DFT results

DFT-HSE06 gives Cl on O's site in amorphous InGaZnO4 of low density (5.53 g/cm³) (at an O site originally bonded to Ga at 1.85 Å, Zn at 1.93 Å, In at 2.14 Å, Fermi level at the conduction band minimum, against ½Cl2 and ½O2) (remark: a learned potential made the glass; not checked against measurements; one site in one model; includes a lasting rearrangement of the glass) a formation energy in charge state +1 of 1.11 eV.